First-principles data

Calculations on an O vacancy with 2 La substituting for 2 neighboring Hf near the a-HfO$_2$/a-In$_2$O$_3$ interface (depth in a-HfO$_2$ = 1.0 Å, relative to interface 1) with TASK (remark: one site in one model; a metastable level in HSE06; the same calculation in HSE06 missed its lab check) yield a (+2/+1) charge transition level above the a-In$_2$O$_3$ VBM of 0.87 eV and a (+1/0) charge transition level above the a-In$_2$O$_3$ VBM of 0.33 eV.